Simulation summary

Formula	Space group	Case	Functional	Remark	Result
double perovskite LiLa2MoO6	-	neutral vacancy on the molybdenum sublattice, supercell size: 40 atoms	PBEsol	doubtful: two programs disagree under PBEsol	largest spin moment on one atom 0.452 μB
monoclinic Cu2B2S3Se	C2	phosphorus-for-sulfur substitution (site 2 of 2), 1-in-12 replacement	r²SCAN+rVV10	-	calculated widest gap near the Fermi level 1.464 eV; calculated gap between filled and empty levels 0.000 eV
tetragonal FePt2Zn	P4/mmm	(110) surface plane, 3.9 Å thick film	PBEsol	doubtful	spin polarisation near the Fermi level -48.02 %
monoclinic MnRuBiP3	Pm	-	r2SCAN	-	volume 16.2 Å³ per atom
Ruddlesden-Popper Ba2SnO4	I4/mmm	bromine-for-oxygen substitution (next to 1 Sn), 1-in-20 replacement	TM	-	calculated widest gap near the Fermi level 2.397 eV; calculated gap between filled and empty levels 0.000 eV
hexagonal Ti2CoAl3	P6_3/mmc	-	PBEsol+DMFT	-	largest lasting moment of a d shell in the paramagnet 0.407 μB; largest instantaneous moment of a d shell 1.667 μB
CsKPdH6	F-43m	-	WC	-	mean electron mass 0.86 electron masses
orthorhombic LaAuOS	Cmme	neutral vacancy on the gold sublattice, supercell size: 32 atoms	r2SCAN	-	calculated widest gap near the Fermi level 1.573 eV; calculated gap between filled and empty levels 0.000 eV
monoclinic Cd8S3Se3Te2	Pm	neutral vacancy on the sulfur sublattice (site 1 of 2), supercell size: 32 atoms	HSE06	-	calculated widest gap near the Fermi level 1.794 eV; calculated gap between filled and empty levels 1.794 eV
B20 NiSi	-	(001) surface plane, 8.9 Å thick film	PBEsol	-	surface energy 1.09 J/m²
Hf3N4	C2/m	(001) surface, 10.8 Å film	PBEsol	-	ionization potential 5.32 eV
rhombohedral Cs4KH5	R-3m	-	PBEsol	-	elastic constant C13 6.88 GPa; elastic constant C33 19.42 GPa; elastic constant C44 10.30 GPa; Poisson's ratio (Hill average) 0.212; longitudinal speed of sound in a polycrystal 2.524 km/s; transverse speed of sound in a polycrystal 1.526 km/s
tetragonal Nb3Pd2	I4/mmm	(101) surface plane, 5.5 Å thick film	HISS	-	density of states within about 0.2 eV of the Fermi level 0.593 states/eV per atom
Ca4Au6In2AlGa7	I-42m	-	PET-OMat-S (machine-learned potential)	-	bulk modulus 65 GPa
monoclinic TaNb3As2P2	C2	-	r2SCAN	-	energy of formation -0.91 eV per atom
tetragonal CaAuCuGe2	I-4m2	(100) surface plane, 10.6 Å thick film	r2SCAN	-	mean distance to the nearest neighbour 2.604 Å; distance between the film's outermost nuclei 9.334 Å; shortest distance between two atoms 2.436 Å
orthorhombic CsNa2As	Pmmn	cadmium-for-sodium substitution, 1-in-16 replacement	HISS	doubtful: the moment doesn't fit the electron count, so bands are partly filled on this k-mesh	calculated widest gap near the Fermi level 0.537 eV; calculated gap between filled and empty levels 0.000 eV; net spin moment of the cell 0.750 μB; largest spin moment on one atom 0.102 μB
orthorhombic RbKAu2	Amm2	(110) surface plane, 10.0 Å thick film	HSE06	-	calculated band gap 0.87 eV
tetragonal FeIr3	P4/mmm	yttrium-for-iridium substitution (site 2 of 2), 1-in-24 replacement	PBEsol	-	substitution energy 0.37 eV
Sc6Fe3Zn3B2C	C2/m	-	GAM	doubtful: it includes the strain energy of another functional's geometry	energy of mixing from Sc2FeZnC and Sc2FeZnB in the P4/mmm structure -0.349 meV/atom
rhombohedral Mg4IrRh3	R-3m	aluminum-for-magnesium substitution (next to 3 Ir and 5 Rh), 1-in-16 replacement	PBEsol	-	density of states within about 0.4 eV of the Fermi level 0.765 states/eV per atom
orthorhombic Li2O	Pnma	phosphorus-for-oxygen substitution, x_P = 25%	r2SCAN	-	lattice constant a 5.302 Å; lattice constant b 2.936 Å; lattice constant c 7.371 Å; mean distance from the doped site to its 7 nearest neighbours 2.590 Å; change in volume per atom 26.36 %
trigonal Au2In3	P-3m1	-	r2SCAN	-	energy of formation -0.23 eV per atom
WSTe	F-43m	(001) surface, 15.2 Å film	PET-OMAD-S (machine-learned potential)	-	surface energy 0.63 J/m²
MnNi5	-	(10-10) film, about 7 Å thick ({11-20} on the underlying hexagonal axes), with Pt for the outermost Ni	BLYP	-	net moment 0.89 μB per atom
hexagonal Ca6Cu6AsP3Sb2	P-6	-	PET-OMAD-S (machine-learned potential)	-	volume 18.4 Å³ per atom
orthorhombic RbAg2Cl3	Immm	-	PBEsol	without LO-TO splitting	top optical phonon 234 cm⁻¹
monoclinic CaLa2Se4	P2/m	neutral vacancy on the selenium sublattice (5-fold site), supercell size: 28 atoms	PBEsol	doubtful: the moment doesn't fit the electron count, so bands are partly filled on this k-mesh	net spin moment of the cell 1.333 μB; largest spin moment on one atom 0.093 μB
hexagonal Bi2Si3O9	P6_3/m	rhodium-for-bismuth substitution, 1-in-4 replacement	HSE06	-	calculated widest gap near the Fermi level 3.565 eV; calculated gap between filled and empty levels 3.565 eV
tetragonal ScRuIn	I4mm	(110) surface plane, 9.5 Å thick film	r2SCAN	-	mean distance to the nearest neighbour 2.680 Å; distance between the film's outermost nuclei 7.395 Å; shortest distance between two atoms 2.548 Å
RuIr3	P4/mmm	-	HISS	-	density of states within about 0.2 eV of the Fermi level 0.654 states/eV per atom; mean Fermi velocity 8.375 10⁵ m/s
trigonal Sr6Rh2Ag	P-31m	-	PBEsol	-	bulk modulus 23 GPa